DFT results

α-vanadium oxysulfate by r²SCAN+U+rVV10 (remark: the magnetic order is undecided) => largest atomic magnetic moment 0.73 μB, Js 0.15 T, min(E_non-FM) − EFM 0.0 meV per magnetic atom